DFT results

CdSnSCl2 (Cmcm), O atom occupying a Cl lattice site, 1 of 12 replaced
functional: mBEEF
total spin moment m_s of the cell: 0.999 μ_B
largest on-site spin moment: 0.354 μ_B

strontium lead sulfide (Sr4PbS5) (I4/m), (110) slab, slab thickness = 20.0 Å
functional: HSE06
conduction band minimum below the vacuum level: 1.15 eV

ordered Ca3Ga0.5Al0.5 (100) (I4/mmm), slab thickness = 13.1 Å
functional: r2SCAN
specific surface energy: 0.59 J/m^2

Co3Ag2Cu2 (I4mm), (100) surface, 5.3 Å film
functional: PBEsol
magnetization M: 0.77 μB/atom

MoRh2Cu (I4/mmm)
functional: HSE06
compression modulus: 269 GPa

ordered ZrS0.5Se1.5 (Pmn2_1), two-dimensional crystal, 4 ML
functional: HSEsol
remark: doubtful
E_vac − E_VBM: 6.05 eV

palladium selenide (Pd5Se) (P-1)
functional: HSE06
theoretical bandgap: 0.00 eV

NiSe, (0001) film, about 8 Å thick, with Te for the outermost Se
functional: PBEsol
theoretical bandgap: 0.00 eV